Simulation summary

CaCuSb (11-20) (space group P6_3/mmc, no. 194), 8.8 Å thick film
functional: HSE03+SOC
calculated band gap Eg: 1.19 eV

Sc4Pt2AuAg (11-20) (space group R-3m, no. 166), 9.3 Å thick film
functional: MACE-MPA-0 (machine-learned potential)
γ_surf: 0.95 J/m^2

HfGeSi2O8 (space group Cmm2, no. 35)
functional: SevenNet-0 (machine-learned potential)
mean atomic volume: 9.6 A^3/atom

Ta4IrCo (101) (space group P4/mcc, no. 124), 9.8 Å thick film
functional: PBEsol
γ_surf: 2.91 J/m^2